Calculated properties

SnSi4C5 in #119, -0.75% (100) biaxial strain
functional: PBE
volume: 11.4 Å³/atom

ZrS2 in P21/c
functional: r2SCAN
volume: 20.7 Å³/atom